O vacancy with 2 of its neighboring O swapped for 2 N, near the a-HfO2/a-In2O3 interface, in the amorphous HfO2, 1.0 Å away from interface 1
functional: r2SCAN meta-GGA
remark: one site in one model; a lower structure may be missing; involves a charge at which two N have bonded as N2 or its anion; the defect moves or rebonds away from this site; an unsure charge correction; its depth differs with its charge; not checked against measurements
passivation reaction energy (negative if exothermic) exchanging atoms with N2 molecules and O2 molecules, Fermi level at mid-gap of amorphous In2O3: 2.65 eV